DFT results

r²SCAN+rVV10 predicts that ordered Sr0.5Ca0.5Sb2 [#6] has a bare plasma frequency ω_pl of 1.28 eV, a root mean square (RMS) electron velocity on the Fermi surface of 3.72 ×10⁵ m/s, a resistivity–mean free path product (ρλ) of 129 ×10⁻¹⁶ Ω m², a min. plasma freq. of 0.75 eV, a maximum Drude plasma frequency of 1.62 eV and a ρλ product along the best axis of 94.1 ×10⁻¹⁶ Ω m². r²SCAN gives CuZnSi2O6 [#15] an effective electron mass at 7° to the a direction of 11 m_e and an effective mass of electrons along the crystallographic b axis of 11 m_e. r²SCAN gives CeRhTe [#216] an average Bader volume per Ce atom of 21.2 Å^3, an average Bader volume per Rh atom of 21.2 Å^3 and an average Bader volume per Te atom of 31.7 Å^3. r²SCAN gives tricalcium phosphate (Ca3(PO4)2) [#38] an electron DOS effective mass of 0.66 m_e, a CB effective density of states at 300 K of 1.3e+19 cm⁻³, an energy separation to the next conduction band of 0.45 eV, a hole effective mass m_h* of 2.7 m_e, a DOS effective mass m*_DOS (holes) of 3.8 m_e and an effective density of states for holes at T = 300 K of 1.8e+20 cm⁻³. r²SCAN predicts that Sc4GeTe3 [#139] has a resistivity–mean free path product along the worst axis of 36.6 ×10⁻¹⁶ Ω m². r²SCAN predicts that IrIn3Sn [#12] has a formation energy per atom of -0.11 eV per atom. r²SCAN+U+rVV10 predicts that brucite-type manganese(II) hydroxide has an elastic stiffness constant C11 of 135 GPa, an elastic stiffness constant C12 of 57.9 GPa, an elastic stiffness constant C13 of 25.7 GPa, an elastic stiffness constant C33 of 70.7 GPa, an elastic stiffness constant C44 of 27.2 GPa and an elastic stiffness constant C14 of -3.7 GPa. r²SCAN predicts that LaIrPdSi2 [#119] has an optical reflectivity R at 450 nm of 37 %, an optical reflectivity R at 550 nm of 51 %, an optical reflectivity R at 633 nm of 51 % and an optical reflectivity R at 650 nm of 50 %. r²SCAN predicts that SrCoNi [#74] has a V_zz at the Sr nucleus of -1.95 ×10²¹ V/m², a strontium electric field gradient (EFG) asymmetry parameter of 0.54, an unsigned quadrupole coupling constant (QCC) of Sr of 14.4 MHz, a max. NQR freq. (Sr) of 2.33 MHz, a V_zz at the Ni nucleus of 2.77 ×10²¹ V/m² and a nickel electric field gradient (EFG) asymmetry parameter of 0.46. r²SCAN predicts that recoil-free γ-ray resonance absorption by iridium-193 in LaMgIrZn2 [#44] has an isomer shift at Ir nuclei with respect to a metallic Ir absorber of 1.79 mm/s. r²SCAN+rVV10 predicts that RbTl2ZrI8 [#2] has a V_zz at the Zr nucleus of 2.02 ×10²¹ V/m², a zirconium electric field gradient (EFG) asymmetry parameter of 0.75, an unsigned quadrupole coupling constant (QCC) of Zr of 8.58 MHz and a max. NQR freq. (Zr) of 2.37 MHz. r²SCAN+U predicts that La3Ti4O12 [#62] has a magnetic moment per atom of 0.05 μB/atom. r²SCAN gives BaIr2GaAs [#107] an electronic DOS at the Fermi energy of 0.21 per eV per atom. r²SCAN+U shifted to the HSE06 gap predicts that manganese(III) metaphosphate (MnP3O9) [#9] has a refractive index n at 58° from [100] (λ = 589 nm) of 1.65, a refractive index along the b axis at 589 nm of 1.65 and a refractive index (589 nm, 23° from c) of 1.78. r²SCAN gives SrMnIrAs2 [I-4m2] a mean atomic volume of 20.2 Å³ per atom. r²SCAN gives TaRh4Pt2 [#1] an electronic DOS at the Fermi energy of 0.86 per eV per atom. r²SCAN gives ZrAsS [#71] a bare plasma frequency ω_pl of 1.75 eV, a root mean square (RMS) electron velocity on the Fermi surface of 3.33 ×10⁵ m/s, a resistivity–mean free path product (ρλ) of 61.3 ×10⁻¹⁶ Ω m², a min. plasma freq. of 0.89 eV, a maximum Drude plasma frequency of 2.72 eV and a ρλ product along the best axis of 27.0 ×10⁻¹⁶ Ω m². r²SCAN predicts that CaNi5As3 [#63] has a spectral width of the hyperbolic regime of 0.00 eV and an average interband contribution to Im(ε) in the 800–2500 nm range of 36. r²SCAN gives Sc2Mg2Hf3 [#65] an optical reflectivity R at 450 nm of 53 %, an optical reflectivity R at 550 nm of 59 %, an optical reflectivity R at 633 nm of 66 % and an optical reflectivity R at 650 nm of 66 %. r²SCAN shifted to the HSE06 gap gives Cs3HS2O8 [#12] a long-wavelength refractive index of 1.58, a high-frequency dielectric constant ε_∞ of 2.49, a refractive index n (λ = 589 nm) of 1.59, a Δn (long-wavelength limit) of 0.040, a birefringence at 589 nm of 0.041 and an Abbe no. of 78. HSE gives YbFe(PO4)2 [#12] a max. abs. magnetic moment per Fe atom (within atomic spheres) of 4.04 Bohr magnetons and a max. abs. magnetic moment per Yb atom (within atomic spheres) of 0.98 Bohr magnetons. r²SCAN+SOC predicts that titanium dioxide (TiO2) [#12] has a valence-band spin splitting of 0.00 meV, a k-linear spin-splitting coefficient of the valence band of 0.00 eV Å, a conduction-electron spin splitting of 0.00 meV and a linear spin-splitting coefficient of the conduction band of 0.00 eV Å. r²SCAN+rVV10 shifted to the HSE06 gap predicts that Rb3Sc3TiSe8 [R-3m] has a calculated optical absorption onset relative to E_g of 0.07 eV, a photon energy at which the direct absorption coefficient reaches 10 μm⁻¹ of 2.34 eV, an optical absorption coefficient for vertical transitions at a wavelength of 589 nm of 6.4 per μm and a theoretical maximum power conversion efficiency of a 0.5 μm thick solar cell from direct absorption of 30.0 %. r²SCAN shifted to the HSE06 gap gives Ca2MgS3 [#71] a long-wavelength refractive index of 2.16, a high-frequency dielectric constant ε_∞ of 4.67, a refractive index n (λ = 589 nm) of 2.24, a Δn (long-wavelength limit) of 0.004, a birefringence at 589 nm of 0.006 and an Abbe no. of 22. r²SCAN+U gives CsPbMoF6 [#74] an average partial charge on cesium by Bader partitioning of 0.94 e, an average partial charge on lead by Bader partitioning of 1.62 e, an average partial charge on molybdenum by Bader partitioning of 2.16 e and an average partial charge on fluorine by Bader partitioning of -0.79 e. r²SCAN+U predicts that Ac2CuCoO6 [#12] has an effective density of states for holes at T = 300 K of 5.3e+19 cm⁻³, a splitting between the top valence band and the next same-spin band of 0.06 eV and a separation of the valence-band edges of the two spin channels of 0.14 eV. r²SCAN gives ordered Hf0.5Ti0.5GeO4 [#119] a mean atomic volume of 11.1 Å³ per atom. r²SCAN gives Ac2AuO2 [I4/mmm] a calculated band gap with SOC of 0.00 eV. r²SCAN+rVV10 gives CsAgBr6 [#2] an electron band mass of 0.59 m_e. r²SCAN shifted to the HSE06 gap predicts that BaCa2ZnO4 [#63] has a refractive index n_a at 589 nm of 1.93, a refractive index along the b axis at 589 nm of 1.93 and a refractive index n in the crystallographic c direction at λ = 589 nm of 1.91. r²SCAN gives delafossite copper tantalum nitride [#166] a dE_g/dP of -9.3 meV/GPa, a calculated dE_g/d ln V of 2.03 eV, a calculated hydrostatic deformation potential of the lowest direct gap (dE/d ln V) of 1.64 eV and a bulk modulus of 217 GPa. r²SCAN predicts that Cs3Ga3V4O16 [P-1] has a mean atomic volume of 16.3 Å³ per atom.